Task: estimate the HSE06 result for cobalt substituting for magnesium in MgO [Fm-3m, #225] (charge 0, spin 3/2, about D2h symmetry, nucleus: Co with 6 O at 2.12 to 2.13 Å, part of the defect and with the most spin) (remark: transition-metal guests' couplings missed their lab check; the orbital term is left out, and may be large).
Answer: A_iso(⁵⁹Co) -169 MHz and axial hyperfine interaction constant b for Co-59 (A∥ = a + 2b) -32.6 MHz